Simulation summary

With HISS, we obtain for H_i in amorphous InGaZnO₄ (168-atom sample no. 1, Fermi level at the conduction band minimum, against ½H2) (remark: a learned potential made the glass; not checked against measurements) a lowest defect formation energy over all sites, charge state +1 of -0.87 eV and a formation energy E_f at the most favorable site for charge -1, with the -1 state restricted to the hydride of 0.15 eV.
With DD-PBE0, we obtain for H_i in a-In-Ga-Zn-O (In:Ga:Zn = 2:1:1) (mean over samples, Fermi level at the conduction band minimum, against ½H2) (remark: a learned potential made the glass; not checked against measurements) a lowest defect formation energy over all sites, charge state +1 of -0.89 eV and a formation energy E_f at the most favorable site for charge -1, with the -1 state restricted to the hydride of 0.41 eV.